Computed values

With r2SCAN meta-GGA, we obtain for Cu2NiO3 (C2/m, no. 12) a formation energy per atom of -0.84 eV atom⁻¹.